compound, case, functional, result
transition state of the gas-phase protolysis Ru(CH2CHCH2)2(cod) + HCl → Ru(CH2CHCH2)(cod)Cl + CH3CHCH2, "singlet path, step 1 of 2; cod: 1,5-cyclooctadiene", ωB97X-D3(BJ), length of the Ru–C bond that is cleaved in the reaction 2.15 Å; Mayer bond order of the Ru–C bond broken in the reaction 1.60; length of the H–Cl bond that is cleaved in the reaction 1.77 Å; Mayer bond order of the H–Cl bond broken in the reaction 0.42; distance between the Ru and Cl atoms that become bonded in the reaction 3.70 Å; MBO of the Ru–Cl bond that forms in the reaction 0.08
product complex of the gas-phase protolysis Ru(dmpd)2 + HI → Ru(dmpd)I + Hdmpd, "singlet; Hdmpd: 2,4-dimethyl-1,3-pentadiene, dmpd: 2,4-dimethylpentadienyl", ωB97X-D3(BJ), length of the Ru–C bond that is cleaved in the reaction 2.16 Å; Mayer bond order of the Ru–C bond broken in the reaction 2.26; length of the H–I bond that is cleaved in the reaction 2.90 Å; Mayer bond order of the H–I bond broken in the reaction 0.00; distance between the Ru and I atoms that become bonded in the reaction 2.68 Å; MBO of the Ru–I bond that forms in the reaction 0.90